DFT (PBE) gives rhombohedral sodium niobium oxide (NaNbO3) in #161 (uniaxial [0001] strain of -1.5%) a mean lateral strain ε_lat of 0.336 %.